Calculations on a neutral Ge vacancy in LaNi2GeN (C2/c) (30-atom cell, from the pure elements) with GAM (remark: doubtful: it includes the strain energy of another functional's geometry) yield a formation enthalpy of 2.38 eV.
With HISS, we obtain for a 2D sheet of BiSnSbTe4 an electron affinity of 4.29 eV.
Calculations on GaAl2La3Ca6N3 (C2/m) with HSE yield a calculated band gap of 0.00 eV.
Calculations on the (0001) surface plane of hexagonal YH3O3 (5.2-Å-thick slab) with HSE yield an E_surf of 0.68 J/m^2.
With GGA-PBEsol, we obtain for the (001) surface plane of PdTeI (P4_2/mmc) (8.4-Å-thick slab) a density of electronic states g(E) within roughly 0.2 eV on either side of the Fermi level of 0.584 states/eV per atom.
With vdW-DF3-opt2, we obtain for the point defect N_{O} (site 1 of 4) in hafnium tungsten titanium oxide (HfW2TiO8) (Imm2) (12.5% N doping) a density of electronic states g(E) within roughly 0.4 eV on either side of the Fermi level of 0.549 states/eV per atom.
Calculations on the (110) surface plane of orthorhombic SnPd (5.0-Å-thick slab) with r2SCAN+SOC (remark: doubtful) yield a density of electronic states g(E) within roughly 0.2 eV on either side of the Fermi level of 0.321 states/eV per atom.
Calculations on the (101) surface plane of palladium arsenide (Pd4As) (P-42_1c) (7.6-Å-thick slab) with TM yield an electron work function of 4.55 eV.